Simulation summary

According to PBEsol, Ga5ZnTi2 (space group Cmmm) has a compression modulus of 112 GPa.